DFT results

PBEsol predicts that BiFe2O6Ti in R3 (+1.6% uniaxial strain along [1-100]) (remark: not the ground state) has a cell length a of 5.346 angstrom, a lattice parameter c of 14.11 angstrom, a D$_{calc}$ of 6.705 g/cm³, a ⟨d$_{NN}$⟩ of 1.977 angstrom, a shortest Fe nearest-neighbour distance of 1.942 angstrom and an average transverse strain of -0.621 %.